With r²SCAN, we obtain for Mn₅Co₃ (space group Cmmm) a formation energy of -0.16 eV/atom. With r2SCAN+rVV10, we obtain for La₂SnTe (space group C2/c) an energy of the cheapest swap of two unlike atoms of 0.15 eV. With the study of a defect (r2SCAN, against HSE06's band edges), we obtain for the Ca_Lu defect in M'-type LuTaO₄ a defect's formation energy in mid-gap, under the growth that favours it of -0.08 eV. With r²SCAN, we obtain for the (021) surface of Cu₂HgSnTe₃Se (space group Cm) a surface energy of 0.33 J/m2. Calculations on Fe₆CoGe (space group R-3m) with r²SCAN yield an elongation of the equilibrium shape of 1, a flatness of the equilibrium shape of 1.07, a mean surface energy of the equilibrium shape of 2.22 J/m², a formation energy of a 5 nm particle of 0.119 eV per atom and a sphericity of the equilibrium shape of 0.97. Calculations on Ba₃InN (space group Pm-3m) (nonmagnetic calculation) with r²SCAN yield a formation energy of -0.50 eV/atom. With r2SCAN+D4, we obtain for LiSb2Te4 (space group R-3m) an exfoliation energy of 18.0 meV/Å² and an exfoliation energy without the dispersion term of 6.4 meV/Å². With r2SCAN+rVV10, we obtain for La₃Zn₄Si₄ (space group Immm) a shear modulus of 63 GPa and a Young's modulus of 153 GPa. Calculations on the (221) surface of Zr₄CuP (space group P4/mcc) with r²SCAN yield a surface energy of 1.93 J/m2. Calculations on O on H's site in La2NHCl2 (space group Ibam) with r2SCAN, against HSE06's band edges yield a defect's donor level, below the conduction-band bottom of 2.75 eV, a defect's acceptor level, above the valence-band top of 1.27 eV and a defect's deepest level, from the nearer band edge of 1.27 eV. With r²SCAN, we obtain for the (001) surface of Y₂Rh₂Ga (space group Immm) (remark: on (001), C next to Y, H to Rh and Y) a barrier to splitting adsorbed CH4 in r2SCAN of 1.02 eV, a barrier to splitting gaseous CH4 in r2SCAN of 0.89 eV, an energy of CH4's fragments side by side in r2SCAN of -0.01 eV and a transition-state energy for splitting CH4 in r2SCAN of 0.89 eV. Calculations on CdSb2O6 (space group P-31m) with HSE06 yield a formation energy of -1.39 eV/atom. With r²SCAN, we obtain for Ga₂Te₃ (space group Cc) a volume of 32.1 Å³/atom. Calculations on Hg₂MoO₃(SeO₃) (space group Pbcm) with r²SCAN yield a formation energy of -1.21 eV/atom. With r2SCAN+rVV10, we obtain for anti-CdCl2-type Y₂C a depth of a free layer's highest filled level below the vacuum's of 3.67 eV, a step in the vacuum level across a free layer of 0.00 eV, a calculated excess of a free layer's band gap over the crystal's of 0.00 eV, a net moment of a free layer of 17.7 μB per nm² and an exfoliation energy of 120.1 meV/Å². Calculations on BaCdP (space group C2/m) with r²SCAN yield a shear modulus of 19 GPa and a Young's modulus of 51 GPa.